tetragonal Mo6PtNi intermetallic (#123) was studied in PBEsol, where its density equals 11.82 g/cm3, its nearest-neighbor distance averaged over all atoms equals 2.708 Å, its lattice constant a equals 3.889 Å, its unit-cell parameter c equals 7.704 Å and its mean distance between the Mo site and its first-shell neighbors equals 2.824 Å.
Within PBE, cubic sodium copper chloride Na3CuCl4 (#215) is found to have a density of 2.083 g/cm3, a nearest-neighbor distance averaged over all atoms of 2.496 Å, a lattice constant a of 6.025 Å and a mean distance between the Cl site and its first-shell neighbors of 2.377 Å.
Within PBE, tetragonal vanadium aluminum nitride VAlN (#129) is found to have a density of 4.452 g/cm3, a nearest-neighbor distance averaged over all atoms of 2.041 Å, a lattice constant a of 2.866 Å, a unit-cell parameter c of 8.350 Å and an average distance from the V site to its 5 nearest neighbors of 2.047 Å.
Within PBE, GdB5C (P4mm) is found to have a density of 5.556 g/cm3, a nearest-neighbor distance averaged over all atoms of 1.780 Å, a lattice constant a of 4.140 Å, a unit-cell parameter c of 3.894 Å and an average distance from the Gd site to its 24 nearest neighbors of 2.984 Å.
pyrochlore AgO3Ta was studied in LDA, where its density equals 8.206 g/cm3, its nearest-neighbor distance averaged over all atoms equals 2.086 Å, its lattice constant a equals 10.29 Å and its average distance from the Ta site to its 6 nearest neighbors equals 1.958 Å. Measurements on AgO3Ta (perovskite type) find a density of 9.244 g/cm³ (X-ray cell volume).
monoclinic GeO6SiZr (#3) was studied in PBE, where its density equals 2.839 g/cm3, its nearest-neighbor distance averaged over all atoms equals 1.717 Å, its lattice constant a equals 5.379 Å, its cell length b equals 6.178 Å, its unit-cell parameter c equals 5.696 Å and its lattice angle β of the conventional cell equals 117.2 deg.
monoclinic hafnium zirconium vanadium nitride HfZr6VN8 (#10) was studied in PBEsol, where its density equals 8.101 g/cm3, its nearest-neighbor distance averaged over all atoms equals 2.227 Å, its lattice constant a equals 5.512 Å, its cell length b equals 3.185 Å, its unit-cell parameter c equals 10.53 Å and its lattice angle β of the conventional cell equals 99.89 deg.
Within r2SCAN, tetragonal W7Re intermetallic (#115) is found to have a density of 19.07 g/cm3, a nearest-neighbor distance averaged over all atoms of 2.594 Å, a lattice constant a of 5.039 Å, a unit-cell parameter c of 5.052 Å and an average distance from the Re site to its 14 nearest neighbors of 2.931 Å.
Within PBEsol, trigonal hafnium niobium nitride HfNb2N3 (#164) is found to have a density of 10.45 g/cm3, a nearest-neighbor distance averaged over all atoms of 2.204 Å, a lattice constant a of 3.118 Å, a unit-cell parameter c of 7.671 Å and an average distance from the Hf site to its 6 nearest neighbors of 2.209 Å.
Within PBE, Sc4CdAs4S (R3m) is found to have a density of 3.671 g/cm3, a nearest-neighbor distance averaged over all atoms of 2.600 Å, a lattice constant a of 4.309 Å, a unit-cell parameter c of 52.66 Å and an average distance from the Sc site to its 4 nearest neighbors of 2.633 Å.
rocksalt vanadium monohydride was studied in r2SCAN, where its density equals 5.701 g/cm3, its nearest-neighbor distance averaged over all atoms equals 1.963 Å, its lattice constant a equals 3.926 Å and its average distance from the H site to its 6 nearest neighbors equals 1.963 Å. Experimentally, VH (phase not stated) has a density of 5.4 g/cm³.
tetragonal hafnium(IV) silicate (#115) was studied in PBE, where its density equals 7.144 g/cm3, its nearest-neighbor distance averaged over all atoms equals 1.880 Å, its lattice constant a equals 3.330 Å and its average distance from the Si site to its 4 nearest neighbors equals 1.814 Å. When HfSiO4 (tetragonal, I41/amd) is measured, the density is 7 g/cm³ (298 K).
AlGa3PAs3 (Pm) was studied in PBEsol, where its density equals 4.623 g/cm3, its nearest-neighbor distance averaged over all atoms equals 2.409 Å, its lattice constant a equals 6.871 Å, its cell length b equals 3.967 Å, its unit-cell parameter c equals 6.873 Å and its lattice angle β of the conventional cell equals 109.5 deg.
Within PBEsol, CrMoAl8 (C2/m) is found to have a density of 4.093 g/cm3, a nearest-neighbor distance averaged over all atoms of 2.643 Å, a lattice constant a of 9.249 Å, a cell length b of 3.514 Å, a unit-cell parameter c of 9.089 Å and a lattice angle β of the conventional cell of 92.24 deg.
Within PBEsol, triclinic OSc2SeTe (#1) is found to have a density of 5.347 g/cm3, a nearest-neighbor distance averaged over all atoms of 2.421 Å, a lattice constant a of 6.325 Å, a cell length b of 6.326 Å and a unit-cell parameter c of 8.611 Å.
Within PBE+D3(BJ), trigonal Mo2S3Se3V (#156) is found to have a density of 5.876 g/cm3, a nearest-neighbor distance averaged over all atoms of 2.424 Å, a lattice constant a of 3.219 Å, a unit-cell parameter c of 18.13 Å and an average distance from the V site to its 6 nearest neighbors of 2.413 Å.
Within PBEsol, monoclinic lead hafnium titanium oxide Pb2HfTiO6 (#14) is found to have a density of 9.508 g/cm3, a nearest-neighbor distance averaged over all atoms of 2.108 Å, a lattice constant a of 8.048 Å, a cell length b of 5.663 Å, a unit-cell parameter c of 5.646 Å and a lattice angle β of the conventional cell of 90.23 deg.
hexagonal scandium gallium nitride Sc3GaN4 (#187) was studied in PBE, where its density equals 4.159 g/cm3, its nearest-neighbor distance averaged over all atoms equals 2.113 Å, its lattice constant a equals 3.660 Å, its unit-cell parameter c equals 8.968 Å and its average distance from the Sc site to its 4 nearest neighbors equals 2.139 Å.
KFeF3 (I4/mcm) was studied in PBEsol, where its density equals 3.704 g/cm3, its nearest-neighbor distance averaged over all atoms equals 2.208 Å, its lattice constant a equals 5.776 Å, its unit-cell parameter c equals 8.168 Å and its average distance from the Fe site to its 6 nearest neighbors equals 2.042 Å.
Within PBEsol, tetragonal AgAl intermetallic (#123) is found to have a density of 6.941 g/cm3, a nearest-neighbor distance averaged over all atoms of 2.818 Å, a lattice constant a of 2.874 Å, a unit-cell parameter c of 3.906 Å and an average distance from the Al site to its 12 nearest neighbors of 2.837 Å.
cubic NiHf2 intermetallic (#225) was studied in LDA, where its density equals 12.40 g/cm3, its nearest-neighbor distance averaged over all atoms equals 2.625 Å, its lattice constant a equals 6.061 Å and its average distance from the Hf site to its 4 nearest neighbors equals 2.625 Å.
tetragonal I2Li4O (#139) was studied in PBEsol, where its density equals 3.951 g/cm3, its nearest-neighbor distance averaged over all atoms equals 2.205 Å, its lattice constant a equals 4.057 Å, its unit-cell parameter c equals 15.19 Å and its mean distance between the Li site and its first-shell neighbors equals 1.972 Å.
tetragonal Ti2CdPb intermetallic (#139) was studied in PBE, where its density equals 8.702 g/cm3, its nearest-neighbor distance averaged over all atoms equals 2.949 Å, its lattice constant a equals 8.633 Å and its unit-cell parameter c equals 8.509 Å.
Within PBE, hexagonal tantalum cobalt germanide TaCo6Ge6 (#191) is found to have a density of 9.497 g/cm3, a nearest-neighbor distance averaged over all atoms of 2.453 Å, a lattice constant a of 5.025 Å, a unit-cell parameter c of 7.757 Å and an average distance from the Ta site to its 20 nearest neighbors of 3.031 Å.